r2SCAN gives MgCuAl3 in P21/m, No. 11 a DOS at the Fermi level of 0.31 per eV per atom.
r2SCAN gives Pt7Ge in Fm-3m, No. 225 a DOS at the Fermi level of 1.12 per eV per atom.
r2SCAN gives CaCuIn2 in Cmcm, No. 63 a DOS at the Fermi level of 0.28 per eV per atom.
r2SCAN+rVV10 predicts that KEuS2 in R-3m has a DOS at the Fermi level of 0.66 per eV per atom.